First-principles data

r2SCAN+D3(BJ) predicts that TiSnPtSe6 (space group P3m1) (+3.6% biaxial strain in the (0001) plane, other dimensions held) has a lowest ω_opt(Γ) (< 0 if imaginary) of 16.68 cm^-1.
r²SCAN predicts that Mn3Co (space group Pm-3m) (remark: doubtful: a missing or small moment may come from starting with too little spin, or none) has a density of electronic states g(E) within roughly 0.2 eV on either side of the Fermi level of 1.288 states/eV per atom.
MS1 gives L12-ordered Au3Cu (shear strain of +3.6% between the [110] and [001] directions) (remark: doubtful: the k-mesh, or the interpolation on it, may be too coarse) a density of electronic states g(E) within roughly 0.2 eV on either side of the Fermi level of 0.284 states/eV per atom and a ⟨v_F⟩ of 8.500 10⁵ m/s.
PET-OMAD-S (machine-learned potential) gives Mg6S5Se (space group C2/m) a shear modulus (VRH average) of 49.43 GPa, a modulus of elasticity (Hill average) of 118.9 GPa, a polycrystalline Poisson's ratio ν (Hill average) of 0.203, an aggregate compressional wave velocity V_P of 6.664 km/s, a transverse acoustic velocity v_T in polycrystalline form of 4.070 km/s and a Debye temperature from elastic wave velocities of 511.9 K.
r²SCAN predicts that Sc3MoRu4 (space group P4/mmm) has a density of electronic states g(E) within roughly 0.2 eV on either side of the Fermi level of 0.465 states/eV per atom.
PET-OMat-S (machine-learned potential) predicts that V2GeN (space group P63/mmc) has a lowest ω_opt(Γ) (< 0 if imaginary) of 99.51 cm^-1.
BLYP+D3(BJ)+SOC predicts that SbAsN6 (space group R3) has an elastic tensor component C13 of 50.33 GPa, an elastic tensor component C33 of 353.3 GPa, an elastic tensor component C44 of 65.00 GPa, a polycrystalline Poisson's ratio ν (Hill average) of 0.300, an aggregate compressional wave velocity V_P of 5.724 km/s and a transverse acoustic velocity v_T in polycrystalline form of 3.058 km/s.
HSE gives Ga2In2AlN5 (space group R-3m) a computed E_g^dir of 2.576 eV.
r²SCAN gives AcAg2BSe4 (space group I222) a mass per unit volume of 6.932 g/cm^3, a mean nearest-neighbor separation of 2.352 Å, an a of 6.872 Å, a b lattice parameter of 6.948 Å, a c lattice constant of 7.721 Å and a mean Se NN distance of 2.074 Å.
SevenNet-0 (machine-learned potential) gives CoPd5 (space group P-62m) (remark: without LO-TO splitting) a highest phonon wavenumber at q = 0 (without LO–TO splitting) of 186 cm^-1.
HSE predicts that Au3VSe4 (space group P-43m) (biaxial ε_∥ = +0.75%, (110) plane) has a computed E_g^dir of 1.538 eV, an energy relative to the unstrained structure of 0.523 meV/atom and a direction-averaged in-plane stress σ_ip (positive for tension) of 0.418 GPa.
PET-OMat-S (machine-learned potential) gives NaGaO2 (space group R-3m) (remark: without LO-TO splitting) a highest phonon wavenumber at q = 0 (without LO–TO splitting) of 538 cm^-1.
SevenNet-0 (machine-learned potential) gives Hf2Rh2AsP (space group P-4m2) a shear modulus (VRH average) of 13.28 GPa, a modulus of elasticity (Hill average) of 38.74 GPa, an elastic tensor component C11 of 173.9 GPa, an elastic tensor component C12 of 138.4 GPa, an elastic tensor component C13 of 146.4 GPa and an elastic tensor component C33 of 184.1 GPa.
HISS predicts that MoPt2-type WPt2 (at 8 GPa) has a lowest ω_opt(Γ) (< 0 if imaginary) of 123.9 cm^-1.
MACE-MPA-0 (machine-learned potential) gives MgCu2SnSSe3 (space group Cm) (remark: without LO-TO splitting) a highest phonon wavenumber at q = 0 (without LO–TO splitting) of 293 cm^-1.
HSE gives monoclinic Ga2S3 (space group Cc) a computed band gap of 2.92 eV. When it is measured, the band gap is 3.2 eV.
GGA-PBEsol predicts that LiBaAgVSe4 (space group I-4) has a density of electronic states g(E) within roughly 0.2 eV on either side of the Fermi level of 0.431 states/eV per atom, an electron spin polarization in an energy window around E_F of 99.93 %, a shear modulus (VRH average) of 13.12 GPa, a modulus of elasticity (Hill average) of 35.56 GPa, an elastic tensor component C11 of 65.14 GPa and an elastic tensor component C12 of 43.06 GPa.
HISS gives RhSn2 (space group Fm-3m) (biaxial ε_∥ = +2%, (001) plane) (remark: without LO-TO splitting) a highest phonon wavenumber at q = 0 (without LO–TO splitting) of 164 cm^-1.
HSE predicts that YCuIn (space group P6_3/mmc) (remark: without LO-TO splitting) has a highest phonon wavenumber at q = 0 (without LO–TO splitting) of 186 cm^-1.
r²SCAN predicts that Rh6ZnGaSn4 (space group P6/mmm) (remark: without LO-TO splitting) has a highest phonon wavenumber at q = 0 (without LO–TO splitting) of 297 cm^-1.
MS0 gives HfTiN2S (space group I4mm) (+1% biaxial strain in the (001) plane) a computed E_g^dir of 1.137 eV.
vdW-DF3-opt1 predicts that VB2 (space group R-3m) has a density of electronic states g(E) within roughly 0.2 eV on either side of the Fermi level of 0.197 states/eV per atom.
vdW-DF2 gives V2GeC MAX phase a V/N of 12.8 A^3/atom.
DFT-LDA gives KHI2 (space group C2/c) a V/N of 34.4 A^3/atom.
r²SCAN gives InGa3P4 (space group Pm) (remark: without LO-TO splitting) a highest phonon wavenumber at q = 0 (without LO–TO splitting) of 385 cm^-1.
rev-vdW-DF2 gives Tl2AsPF8 (space group C2) (remark: doubtful: it includes the strain energy of another functional's geometry) a formation energy from the elements of -2.12 eV atom⁻¹.
r²SCAN gives Cs4Pt2S2TeSe (space group Cm) (at 8 GPa) a lowest ω_opt(Γ) (< 0 if imaginary) of 33.47 cm^-1, an average electronic part of the relative permittivity of 6.392 and a directionally averaged long-wavelength refractive index of 2.528.
MACE-MPA-0 (machine-learned potential) predicts that PbBi2TiO6 (space group R3) has a shear modulus (VRH average) of 6.98 GPa, a modulus of elasticity (Hill average) of 20.19 GPa, an elastic tensor component C11 of 110.7 GPa, an elastic tensor component C12 of 100.4 GPa, an elastic tensor component C13 of 38.48 GPa and an elastic tensor component C33 of 63.52 GPa.
HSE predicts that LaInAlGe2 (space group P3m1) (remark: doubtful: it includes the strain energy of another functional's geometry) has a formation energy from the elements of -0.45 eV atom⁻¹.
HSE gives Ca2Ag3 (space group P-3m1) a V/N of 27.2 A^3/atom.
r2SCAN+D3(BJ) predicts that Cu2ZnCl4 (space group P-42m) has a static dielectric constant of 6.1.
vdW-DF3-opt1 predicts that Ga2AlBSb4 (space group P3m1) has a V/N of 26.1 A^3/atom.